Simulation summary

[rev-vdW-DF2] OH-saturated 4H-SiC(0001), each outermost Si carrying one OH, ordered monolayer of the aminosilane C15H33NSi (O-H* + R-SiMe2(NMe2) → O-SiMe2R* + HNMe2, R = undec-10-enyl), 3.05 molecules/nm², 1 per cell (remark: on the hexagonally stacked one of this polytype's two terraces; the reference surface relaxed to a lower form): number of gauche bonds in the tails = 1 per cell, mean number of bonds to the surface = 1 per molecule, bond length from the molecule's Si to the surface's O = 1.69 Å
[optB88-vdW//rev-vdW-DF2] MoI adsorbed on tetragonal MoSi2(110) with mixed Mo/Si termination (remark: the same calculation in rev-vdW-DF2 missed its lab check): formation energy (against Mo(s), HI(g) and H2(g)) = -0.56 eV
[PW6B95-D3(BJ)//ωB97X-D3(BJ)] insertion reaction W(CH3)6 + SiF2 → W(SiF2CH3)(CH3)5 in the gas phase (remark: the same calculation in ωB97M-V missed its lab check on transition metals' reaction enthalpies): reaction enthalpy at 298 K = -212.3 kJ/mol
[harmonic transition-state theory on rev-vdW-DF2] the reaction Ru(tmm)(CO)* → Ru(tmm)* + CO* on Al/Ru-terminated RuAl(110), tmm: trimethylenemethane (remark: this method missed its lab check on barriers): log10 of the forward rate constant in s⁻¹ (200 °C) = 9.9, log10 of the forward rate constant in s⁻¹ (300 °C) = 10.4, log10 of the forward rate constant in s⁻¹ (400 °C) = 10.7, log10 of the backward rate constant in s⁻¹ (300 °C, per site at unit coverages) = 8.2
[r²SCAN+rVV10 on rev-vdW-DF2 geometries] adsorbate-free rutile-type SnO2(110), ordered monolayer of the alcohol C8H18O (R-OH → RO* + H*, R = octyl, H* on a surface anion), 3.11 molecules/nm², 2 per cell (remark: not checked against measurements; sensitive to the slab's thickness): reaction energy per molecule (from the uncoated surface and the gas, negative if favourable) = -2.49 eV
[DFT-r2SCAN] α-aluminium oxide in R-3c, No. 167, aluminum-site silicon neighboring aluminum-site calcium, net charge 0 e (remark: such values missed their lab check): initial-state O 1s binding-energy shift from the perfect crystal (mean over 3 atoms 1.5 Å from the defect's centre) = 0.03 eV, initial-state O 1s binding-energy shift from the perfect crystal (mean over 3 atoms 2.8 Å from the defect's centre, the lower in value of 2 sorts there) = -0.84 eV, initial-state O 1s binding-energy shift from the perfect crystal (mean over 3 atoms 2.8 Å from the defect's centre, the higher in value of 2 sorts there) = 0.42 eV, initial-state O 1s binding-energy shift from the perfect crystal (mean over 2 atoms 4.6 Å from the defect's centre) = -0.36 eV
[RPBE ΔSCF on r²SCAN+rVV10 geometries] bare (010) surface of NiSi (space group Pnma, b < a and b < c), surface Ni atom (bonded to 4 Si, and to Cl and W of the adsorbate; 0.3 Å above the adsorbate-free surface's top heavy atom) beside reacted WCl5 (split into Cl4W (on Ni and Si) and Cl (on Si)), coverage 0.89 × 10¹⁴ cm⁻² (remark: its lab check passed, but had no case like this; the thin slab distorts; the surface is metastable, as it has a lower form; its calibration, in a metal, may not carry over; other products may be lower): core-level Ni 2p3/2 binding energy (from the Fermi level, calibrated to one measured line) = 852.98 eV
[harmonic transition-state theory on optB88-vdW//rev-vdW-DF2] reaction Al(N(CH3)2)3* → Al(N(CH3)2)2* + N(CH3)2* on Al/Sc-terminated Al3Sc(111) precovered with 10.3 Sc per nm², slab area 2.03 × 10⁻¹⁴ cm² per cell (remark: the same calculation in rev-vdW-DF2 missed its lab check on clean surfaces' barriers; the surface itself rearranges; may be too fast, as any rise to the separated fragments isn't counted): log10 of the forward rate constant in s⁻¹ (200 °C) = 10.5, log10 of the forward rate constant in s⁻¹ (300 °C) = 10.9, log10 of the forward rate constant in s⁻¹ (400 °C) = 11.2, log10 of the reaction probability per collision from the gas (300 °C) = 0.0
[HSE06 on r²SCAN geometries] amorphous phase of InGaZnO4 (3 K/ps quench), Ga atom (with a share of the trapped electrons; neighbours O at 1.89, 1.95 and 1.95 Å; nearest metal In at 2.66 Å; 1.56 Å from the defect) at an O vacancy holding one H (charge -1; as H on metal; the missing O was bonded to 1 In, 1 Ga and 1 Zn; nearest metals Ga at 1.6 Å, In at 1.9 Å, Zn at 1.9 Å, Ga at 3.2 Å and In at 3.5 Å) (remark: such values missed their lab check; a learned potential made the glass; metals trap two of the electrons, and in HSE06 such forms are almost never as stable as charge +1; includes a lasting rearrangement of the glass): quadrupole coupling C_Q of ⁷¹Ga = 34.8 MHz, field-gradient asymmetry η = 0.11
[r²SCAN with HSE06 band edges] GaAl3P4 in P-43m, Ba on Ga's site, an ordered alloy (remark: this method missed its lab check on levels): zero phonon line (electron capture at charge 0) = 1.23 eV, relaxation energy (electron capture at charge 0) = 0.30 eV, mean phonon energy (electron capture at charge 0) = 25 meV, lower bound on the Huang Rhys factor (electron capture at charge 0) = 12.1, classical barrier to nonradiative capture (electron capture at charge 0) = 0.72 eV, emission width at 300 K (electron capture at charge 0) = 0.30 eV
[DFT-PBEsol] polar orthorhombic (Pca21) Hf0.5Zr0.5O2 with Tm on 6.25% of the cation sites and compensating vacancies on 1.56% of the O sites, zero external stress, random alloy modelled by one Hf15Zr15Tm2O63 SQS: mean static permittivity (at fixed strain) = 24.0, static permittivity along the long axis a (at fixed strain) = 20.9, static permittivity along b (at fixed strain) = 25.8, static permittivity along the polar axis c (at fixed strain) = 25.2
[rev-vdW-DF2] β-Si3N4(0001) with 6.0 OH and 6.0 NH per nm², band of the N-H stretch of weakly hydrogen-bonded NH bonded to two Si (one mode per cell) at the reacting site after the step O-H* + HfCl4 → O-HfCl3* + HCl, 1.5 nm² cell (remark: not checked against measurements; the product may have lower forms): infrared intensity (per cell, field normal to the surface) = 10 km/mol